## amorphous InGaZnO4 of low density (5.53 g/cm³), Ga atom (neighbours O at 1.83, 1.87 and 1.88 Å; H at 1.62 Å; nearest metal Ga at 2.97 Å; 1.62 Å from the defect) at an O vacancy holding one H (charge -1; as H on metal; the missing O was bonded to 1 In, 1 Ga and 2 Zn; nearest metals Ga at 1.9 Å, Zn at 2.0 Å, In at 2.2 Å, Zn at 2.7 Å and Ga at 3.5 Å)
LAK ΔSCF on r2SCAN geometries results
remark: not checked against measurements; a learned potential made the glass; it may ionize in a larger cell; metals trap two of the electrons, and in HSE06 such forms are almost never as stable as charge +1; without the cell's charged background, about 0.2 eV higher per unit of positive charge
XPS chemical shift ΔE<sub>b</sub> of the Ga 2p level relative to its mean in the defect-free film: 0.23 eV

## β-gallium sesquioxide [C2/m, no. 12], H interstitial defect adjacent to a S atom occupying an O lattice site, charge +1, on the O site with 3 Ga at 1.84 to 1.94 Å, atom: Ga with 3 O at 1.81 to 1.86 Å and 1 S at 2.19 Å, 2.2 Å from the defect
r2SCAN ΔSCF results
remark: such values missed their lab check, which had only other elements
Ga 2p core-level shift relative to the same site in the perfect crystal: 0.43 eV
Ga 2p BE shift referenced to the mean over Ga sites in the pristine host: 0.48 eV
initial-state contribution to the Ga 2p core-level shift relative to the same site in the perfect crystal: 0.71 eV
ΔE<sub>B</sub>(Ga 2p) due to final-state effects (vs. the same site in the pristine host): -0.28 eV

## amorphous In-Ga-O with In:Ga = 1:2, Ga atom (with a share of the trapped electrons; neighbours O at 1.88, 1.97, 1.98 and 1.99 Å; nearest metal Ga at 2.72 Å; 1.74 Å from the defect) at an O vacancy (charge 0; the missing O was bonded to 1 In and 2 Ga; nearest metals Ga at 1.6 Å, Ga at 1.7 Å, In at 2.2 Å, In at 3.3 Å and Ga at 3.5 Å)
LAK ΔSCF on r2SCAN geometries results
remark: not checked against measurements; a learned potential made the glass
XPS chemical shift ΔE<sub>b</sub> of the Ga 2p level relative to its mean in the defect-free film: -0.20 eV

## a-Al<sub>2</sub>O<sub>3</sub>/β-Ga<sub>2</sub>O<sub>3</sub>(-201), Ga atom (bonded to 1 H at 1.75 Å and 3 O at 1.79 to 1.83 Å; bonded to the added H; 0.5 Å into the β-Ga2O3 from the interface) at an O vacancy with added H (charge +1; 1.0 Å into the β-Ga2O3 from the interface) in a stack
HSE06 ΔSCF results
remark: atoms' shifts narrowly missed their lab check; one small model of the interface; the glass has partly ordered
core-level Ga 2p binding-energy shift (relative to the mean line inside the β-Ga2O3 without the defect): 0.67 eV

## In-Ga-Zn oxide (amorphous, 1:1:2 metal atomic ratio), Ga atom (neighbours O at 1.85, 1.87 and 1.88 Å; H at 1.61 Å; nearest metal Zn at 2.85 Å; 1.61 Å from the defect) at an O vacancy holding one H (charge -1; as H on metal; the missing O was bonded to 1 Ga and 2 Zn; nearest metals Zn at 1.6 Å, Zn at 1.9 Å, Ga at 2.0 Å, Zn at 2.9 Å and Ga at 3.3 Å)
r2SCAN ΔSCF results
remark: not checked against measurements; a learned potential made the glass; it may ionize in a larger cell; metals trap two of the electrons, and in HSE06 such forms are almost never as stable as charge +1; without the cell's charged background, about 0.2 eV higher per unit of positive charge
XPS chemical shift ΔE<sub>b</sub> of the Ga 2p level relative to its mean in the defect-free film: -0.17 eV

## amorphous Ga-Zn-O with Ga:Zn = 1:2, Ga atom (with a share of the trapped electrons; neighbours O at 1.81, 1.93 and 1.93 Å; nearest metal Ga at 2.52 Å; 1.5 Å from the defect) at an O vacancy (charge 0; the missing O was bonded to 2 Ga and 1 Zn; nearest metals Ga at 1.5 Å, Ga at 1.6 Å, Zn at 2.0 Å, Zn at 2.7 Å and Zn at 3.6 Å)
HSE06 ΔSCF on r2SCAN geometries results
remark: not checked against measurements; a learned potential made the glass
XPS chemical shift ΔE<sub>b</sub> of the Ga 2p level relative to its mean in the defect-free film: -0.11 eV

## In-Ga-Zn oxide (amorphous, 1:3:2 metal atomic ratio), Ga atom (neighbours O at 1.83, 1.85 and 1.92 Å; H at 1.57 Å; nearest metal Ga at 2.88 Å; 1.57 Å from the defect) at an O vacancy holding one H (charge -1; as H on metal; the missing O was bonded to 1 In and 3 Ga; nearest metals Ga at 1.8 Å, Ga at 2.2 Å, In at 2.2 Å, Ga at 2.4 Å and Ga at 3.0 Å)
HSE06 ΔSCF on r2SCAN geometries results
remark: not checked against measurements; a learned potential made the glass; metals trap two of the electrons, and in HSE06 such forms are almost never as stable as charge +1; includes a lasting rearrangement of the glass; without the cell's charged background, about 0.2 eV higher per unit of positive charge
XPS chemical shift ΔE<sub>b</sub> of the Ga 2p level relative to its mean in the defect-free film: -0.22 eV